Simulation summary

When the (100) facet of VCuLi₂S₄ (space group P4̄2m) is calculated with r2SCAN, the valence band maximum below the vacuum level is 4.35 eV.

We ran r2SCAN+rVV10 on the (001) facet of BiMg₂KSe (space group P2₁/m) and found that its valence band maximum below the vacuum level is 2.98 eV.